Computed values

Calculations on WMo₃Se₄S₄ [P3m1] with r²SCAN+rVV10 shifted to the HSE06 gap yield a calculated absorption onset relative to the band gap of 0.92 eV, a direct-transition absorption onset at α = 10 × 10⁴ cm⁻¹ of 2.09 eV, a direct contribution to the absorption coefficient at 589 nm of 11 per μm and a photovoltaic efficiency limit of a 0.5 μm film from direct optical transitions of 11.2 %.

Calculations on AlSbI6 [C2/m] with r²SCAN+rVV10 shifted to the HSE06 gap yield a calculated absorption onset relative to the band gap of 0.06 eV, a direct-transition absorption onset at α = 10 × 10⁴ cm⁻¹ of 3.00 eV, a direct contribution to the absorption coefficient at 589 nm of 0.00 per μm and a photovoltaic efficiency limit of a 0.5 μm film from direct optical transitions of 8.0 %.

With r²SCAN shifted to the HSE06 gap, we obtain for MgCu₂P₄ [Fddd] a calculated absorption onset relative to the band gap of 0.39 eV, a direct-transition absorption onset at α = 10 × 10⁴ cm⁻¹ of 2.12 eV, a direct contribution to the absorption coefficient at 589 nm of 9.6 per μm and a photovoltaic efficiency limit of a 0.5 μm film from direct optical transitions of 15.2 %.

Calculations on Sr₂Pb₂HoCu₃O₈ [P4/mmm] with r²SCAN shifted to the HSE06 gap (remark: 4f levels left out) yield a calculated absorption onset relative to the band gap of 0.06 eV, a direct-transition absorption onset at α = 10 × 10⁴ cm⁻¹ of 2.83 eV, a direct contribution to the absorption coefficient at 589 nm of 0.00 per μm and a photovoltaic efficiency limit of a 0.5 μm film from direct optical transitions of 15.1 %.

With r²SCAN shifted to the HSE06 gap, we obtain for Sr₂BeZrS₅ [Cmc2₁] a calculated absorption onset relative to the band gap of 0.45 eV, a direct-transition absorption onset at α = 10 × 10⁴ cm⁻¹ of 3.24 eV, a direct contribution to the absorption coefficient at 589 nm of 0.40 per μm and a photovoltaic efficiency limit of a 0.5 μm film from direct optical transitions of 13.1 %.

With r²SCAN+rVV10 shifted to the HSE06 gap, we obtain for C16H11N4O3Re [P-1] a calculated absorption onset relative to the band gap of 0.04 eV, a direct-transition absorption onset at α = 10 × 10⁴ cm⁻¹ of 3.08 eV, a direct contribution to the absorption coefficient at 589 nm of 0.00 per μm and a photovoltaic efficiency limit of a 0.5 μm film from direct optical transitions of 7.4 %.

Calculations on Cs₇NbIn₃As₅ [P1̄] with r²SCAN+rVV10 shifted to the HSE06 gap yield a calculated absorption onset relative to the band gap of 0.06 eV, a direct-transition absorption onset at α = 10 × 10⁴ cm⁻¹ of 2.04 eV, a direct contribution to the absorption coefficient at 589 nm of 11 per μm and a photovoltaic efficiency limit of a 0.5 μm film from direct optical transitions of 27.1 %.

Calculations on BaAgF₆ [P1̄] with r²SCAN shifted to the HSE06 gap yield a calculated absorption onset relative to the band gap of 0.07 eV, a direct-transition absorption onset at α = 10 × 10⁴ cm⁻¹ of 2.60 eV, a direct contribution to the absorption coefficient at 589 nm of 0.00 per μm and a photovoltaic efficiency limit of a 0.5 μm film from direct optical transitions of 9.7 %.

Calculations on Sr₄Bi₂O₉ [P2₁/c] with r²SCAN shifted to the HSE06 gap yield a calculated absorption onset relative to the band gap of 0.22 eV, a direct-transition absorption onset at α = 10 × 10⁴ cm⁻¹ of 3.03 eV, a direct contribution to the absorption coefficient at 589 nm of 0.00 per μm and a photovoltaic efficiency limit of a 0.5 μm film from direct optical transitions of 10.7 %.

With r²SCAN shifted to the HSE06 gap, we obtain for Na₃PuS₄ [P2/c] a calculated absorption onset relative to the band gap of 0.19 eV, a direct-transition absorption onset at α = 10 × 10⁴ cm⁻¹ of 1.25 eV, a direct contribution to the absorption coefficient at 589 nm of 17 per μm and a photovoltaic efficiency limit of a 0.5 μm film from direct optical transitions of 22.8 %.

With r²SCAN shifted to the HSE06 gap, we obtain for Ag₂Cr₂GeS₆ [C2/m] a calculated absorption onset relative to the band gap of 0.25 eV, a direct-transition absorption onset at α = 10 × 10⁴ cm⁻¹ of 2.84 eV, a direct contribution to the absorption coefficient at 589 nm of 0.00 per μm and a photovoltaic efficiency limit of a 0.5 μm film from direct optical transitions of 14.0 %.

Calculations on Ac₂GeCl₂ [P3̄m1] with r²SCAN+rVV10 shifted to the HSE06 gap yield a calculated absorption onset relative to the band gap of 0.08 eV, a direct-transition absorption onset at α = 10 × 10⁴ cm⁻¹ of 1.34 eV, a direct contribution to the absorption coefficient at 589 nm of 22 per μm and a photovoltaic efficiency limit of a 0.5 μm film from direct optical transitions of 30.0 %.

With r²SCAN+rVV10 shifted to the HSE06 gap, we obtain for C₉H₆S₂ [P1̄] a calculated absorption onset relative to the band gap of 0.01 eV, a direct-transition absorption onset at α = 10 × 10⁴ cm⁻¹ of 2.61 eV, a direct contribution to the absorption coefficient at 589 nm of 0.00 per μm and a photovoltaic efficiency limit of a 0.5 μm film from direct optical transitions of 12.7 %.

With r²SCAN shifted to the HSE06 gap, we obtain for CuCd₂TeO₆ [C2/m] a calculated absorption onset relative to the band gap of 0.28 eV, a direct-transition absorption onset at α = 10 × 10⁴ cm⁻¹ of 2.95 eV, a direct contribution to the absorption coefficient at 589 nm of 0.00 per μm and a photovoltaic efficiency limit of a 0.5 μm film from direct optical transitions of 5.2 %.

With r²SCAN+rVV10 shifted to the HSE06 gap, we obtain for Cs₄HoY₃Se₈ [R3̄m] (remark: 4f levels left out) a calculated absorption onset relative to the band gap of 0.72 eV, a direct-transition absorption onset at α = 10 × 10⁴ cm⁻¹ of 3.43 eV, a direct contribution to the absorption coefficient at 589 nm of 0.00 per μm and a photovoltaic efficiency limit of a 0.5 μm film from direct optical transitions of 1.6 %.

With r²SCAN+rVV10 shifted to the HSE06 gap, we obtain for Hg₂AsCl₂ [C2/m] a calculated absorption onset relative to the band gap of 0.62 eV, a direct-transition absorption onset at α = 10 × 10⁴ cm⁻¹ of 3.18 eV, a direct contribution to the absorption coefficient at 589 nm of 0.00 per μm and a photovoltaic efficiency limit of a 0.5 μm film from direct optical transitions of 5.3 %.